Calculated properties

DFT-PBEsol gives a single Ti adatom on Mo(100) a distance to the nearest Mo atom (at its lowest site) of 2.57 Å, a height above the clean surface's outermost atom (at its lowest site) of 1.43 Å, a Bader charge (at its lowest site) of 0.55 e and a magnitude of its Hirshfeld spin moment (at its lowest site) of 0.00 μB. r²SCAN+rVV10//rev-vdW-DF2 predicts that the dissociation of adsorbed AlI into adsorbed Al and adsorbed I on Al/Co-terminated CoAl(110) (remark: this method puts whole depositions too far uphill; the slab's lower magnetic state isn't used) has a reaction energy (each species adsorbed separately) of -0.18 eV.